First-principles data

crystal, symmetry, functional, remark, lowest optical phonon at the zone centre (negative if imaginary) [cm⁻¹]
MnPt3Ni4, "P4/mmm, No. 123", LDA, not the ground state; doubtful: the cell isn't fully relaxed, 65.19